According to r²SCAN, tetragonal V₂Ru₃In (space group P4/mmm) has a log moment slope with log volume of 2.41 and a hydrostatic bulk modulus of 205 GPa.
At the r²SCAN level, X1-yttrium oxyorthosilicate shows an elastic constant (C46) of -14.0 GPa.